Nb7Ta5 [Cmmm, orthorhombic] by r²SCAN → computed electronic band gap 0.00 eV
ZrCuNaSe2S [Cmcm, orthorhombic] by HSE06 → computed electronic band gap 1.04 eV